First-principles data

With r2SCAN+rVV10, we obtain for the etch step *Sr + *OH + HF(g) + H2O(g) → *Sr-F + H2O(g) + H2O(g) (HF turning OH into H2O, with H2O as the proton's relay, with its F going to Sr) on hydroxylated tetragonal SrTiO3(001), SrO-ended, with 3.3 OH that bridge two Sr and 3.3 lattice OH per nm² (1.21 nm² cell) (remark: the saddle covers only a later part of the step; the saddle may be that of another motion; the surface is metastable, as it has a lower form) a r‡(O-Sr), longer of two cleaved bonds of 4.14 angstrom and a lower bound on the magnitude of the transition-state imaginary frequency of 55 1/cm.